Calculated properties

When the reaction O-H* + HfCl4 → O-HfCl3* + HCl at a full inhibitor layer of bis(dimethylamino)dimethylsilane (bound by SiMe2(NMe2)2 + H* → SiC4H12N* + C2H7N; 3.1 per nm²), less one molecule per cell, on amorphous Ta2O5 with 4.7×10¹⁴ OH/cm² (surface cell area 1.27 nm²) is calculated with r2SCAN+rVV10 (remark: one patch of a glass that a learned potential made; other bonds change too; the slab has a lower form), the reacting H-Cl distance at the transition state is 1.39 Å, the reacting Hf-O distance at the transition state is 1.99 Å, the reacting O-H distance at the transition state is 1.48 Å and the reacting Hf-Cl distance at the transition state is 2.78 Å.

When the reaction O-H* + HfCl4 → O-HfCl3* + HCl at a full inhibitor layer of aniline (bound by aniline → C6H6N* + H*; 1.4 per nm²) on dried amorphous SiO2, with strained, exposed Si and 1.4 free OH per nm² (1.45 nm² cell) is calculated with r2SCAN+rVV10 (remark: one patch of a glass that a learned potential made; the slab has a lower form), the reacting H-Cl distance at the transition state is 1.42 Å, the reacting Hf-O distance at the transition state is 2.10 Å, the reacting O-H distance at the transition state is 1.42 Å and the reacting Hf-Cl distance at the transition state is 2.71 Å.